DFT results

formula, space group, system, functional, remark, formation energy [eV]
YSc₂PtGa₃Ge₂, "Amm2, #38", "point defect Hᵢ⁰, 36-site supercell, all Δμ = 0 relative to the elemental phases", DFT (r2SCAN), -, 0.44
MgVRu₂, "P4/mmm, #123", "point defect Va(V)⁰, 32-site supercell, all Δμ = 0 relative to the elemental phases", DFT (PBEsol), -, 4.33
Au₃SnSb₂, "I4/mmm, #139", "point defect Sb(Au)⁰ (next to 5 Sb and 1 Sn), 30-site supercell, all Δμ = 0 relative to the elemental phases", DFT (r2SCAN), -, 0.30
Hf₃Cu₄Si₂, "P6̄2m, #189", "point defect v(Si)⁰, 27-site supercell, all Δμ = 0 relative to the elemental phases", DFT (r2SCAN), -, 3.50
Mg₃AlB₈, "P6/mmm, #191", "point defect B(Al)⁰, 48-site supercell, all Δμ = 0 relative to the elemental phases", SOGGA, -, 3.16
Y₈ZnP₃Te₄, "R3̄m, #166", "point defect Pᵢ⁰, 32-site supercell, all Δμ = 0 relative to the elemental phases", WC, doubtful: it includes the strain energy of another functional's geometry, -1.36
CaY₂In₉, "P4/mmm, #123", "point defect Oᵢ⁰, 24-site supercell, all Δμ = 0 relative to the elemental phases", hybrid DFT (HSE06), doubtful: it includes the strain energy of another functional's geometry, -2.31
Pt₃Au, "R3̄m, #166", "point defect Cᵢ⁰, Pt-rich environment, 36 atoms per supercell", DFT (r2SCAN), -, 1.70
CdPbAs₂, "I4̄2d, #122", "point defect As(Cd)⁰, 32-site supercell, all Δμ = 0 relative to the elemental phases", MACE-MPA-0 (machine-learned potential), -, 0.67
In3AlO6, P-6m2, "neutral Al-on-In antisite (5-fold site), 30-atom cell, from the pure elements", hybrid DFT (HSE06), doubtful: it includes the strain energy of another functional's geometry, -4.57
CaMn₂NAs, "Cmcm, #63", "point defect Mn(As)⁰, 30-site supercell, all Δμ = 0 relative to the elemental phases", GAM, doubtful: it includes the strain energy of another functional's geometry, 3.42
ScPt₆Al, "P4/mmm, #123", "point defect Bᵢ⁰, 32-site supercell, all Δμ = 0 relative to the elemental phases", SCAN+rVV10, doubtful: it includes the strain energy of another functional's geometry, -0.59
La₂Zn₂In, "P4/mbm, #127", "point defect v(In)⁰, 30-site supercell, all Δμ = 0 relative to the elemental phases", PET-OMat-S (machine-learned potential), -, 1.87
ordered CoGa₀.₂₅Al₀.₇₅, "Pmmm, #47", "point defect v(Al)⁰ (site 1 of 2), 32-site supercell, all Δμ = 0 relative to the elemental phases", AM05, doubtful: it includes the strain energy of another functional's geometry, 3.47
PbCdSn₂Se₄, "Pmmm, #47", "point defect Pb(Se)⁰ (next to 2 Cd and 4 Sn), 32-site supercell, all Δμ = 0 relative to the elemental phases", DFT (LDA), doubtful: it includes the strain energy of another functional's geometry, 1.69
LaSc₂NO₂, "P3̄m1, #164", "point defect v(La)⁰, 54-site supercell, all Δμ = 0 relative to the elemental phases", DFT (LDA), doubtful: it includes the strain energy of another functional's geometry, 1.61
VCo₄Al₅, "P4/mmm, #123", "point defect Al(Co)⁰ (site 1 of 2), 40-site supercell, all Δμ = 0 relative to the elemental phases", PET-OMat-S (machine-learned potential), -, 1.78
SrCuTiH₆, "F4̄3m, #216", "point defect Ti(Sr)⁰, 36-site supercell, all Δμ = 0 relative to the elemental phases", MACE-MPA-0 (machine-learned potential), -, 1.74
Zr₄PtGa₃, "Pmm2, #25", "point defect Ga(Pt)⁰, 32-site supercell, all Δμ = 0 relative to the elemental phases", PET-OMAD-S (machine-learned potential), -, 0.63
Ca₄SnP, "P4/mmm, #123", "point defect v(P)⁰, 24-site supercell, all Δμ = 0 relative to the elemental phases", PET-OMAD-S (machine-learned potential), -, 3.65
Mn₆N, "C2/m, #12", "point defect Nᵢ⁰, Mn-rich environment, 28 atoms per supercell", DFT (r2SCAN), -, -2.53
Ba₂Au₃, "R3̄m, #166", "point defect v(Ba)⁰, Au-rich environment, 35 atoms per supercell", MACE-MPA-0 (machine-learned potential), -, 0.74
Cd₃Hg₃S₅Te, "Cm, #8", "point defect Te(S)⁰ (site 3 of 3), 36-site supercell, all Δμ = 0 relative to the elemental phases", SevenNet-l3i5 (machine-learned potential), -, 0.32
Sr₂MgPt₄Ga₃, "P4̄m2, #115", "point defect Pt(Ga)⁰ (8-fold site), 40-site supercell, all Δμ = 0 relative to the elemental phases", WC, doubtful: it includes the strain energy of another functional's geometry, 0.44
Ti₅Ru₂C₃, "R3̄m, #166", "point defect v(C)⁰ (site 1 of 2), 40-site supercell, all Δμ = 0 relative to the elemental phases", SevenNet-0 (machine-learned potential), -, 1.82
SrHfIr2Al, I-4m2, "neutral Ir vacancy, 25-atom cell, from the pure elements", PET-OMat-S (machine-learned potential), -, 2.72
SrMgPdSi₂, "I4̄m2, #119", "point defect v(Pd)⁰, 25-site supercell, all Δμ = 0 relative to the elemental phases", SevenNet-0 (machine-learned potential), -, 2.10
WP2, C2/m, "neutral Cu interstitial, 36-atom cell, P-rich", DFT (r2SCAN), -, 2.28
Ni2TeSe3, -, "neutral Ni vacancy (next to 4 Se and 2 Te) in a sheet, 36-atom cell, from the pure elements", DFT (r2SCAN), -, 1.56
AgSnSb, F-43m, "neutral H interstitial, 24-atom cell, from the pure elements", DFT (r2SCAN), -, 1.07
VMn₂Al₅, "I4/mmm, #139", "point defect Va(Al)⁰ (next to 8 Al and 4 V), 32-site supercell, all Δμ = 0 relative to the elemental phases", MACE-MPA-0 (machine-learned potential), -, 1.49
Ru₂IrCuAl₄, "P4/mmm, #123", "point defect Ir(Ru)⁰ (site 1 of 2), 32-site supercell, all Δμ = 0 relative to the elemental phases", hybrid DFT (HSE06), doubtful: it includes the strain energy of another functional's geometry, -0.77